rhombohedral LaCr$_6$S$_8$ (R$\bar{3}$), neutral Cr vacancy defect, 30-atom cell | HSE06 (remark: doubtful: the run may have ended in a false, metastable or unconverged electronic or spin state) | total spin magnetic moment of the cell 6 μ_B | maximum spin magnetic moment on a single atom 2.913 μ_B
HfTiSnS6 (P3m1), neutral v_Hf, supercell size: 36 atoms | PBEsol (remark: doubtful: the moment doesn't fit the electron count, so bands are partly filled on this k-mesh) | total spin magnetic moment of the cell 0.668 μ_B | maximum spin magnetic moment on a single atom 0.185 μ_B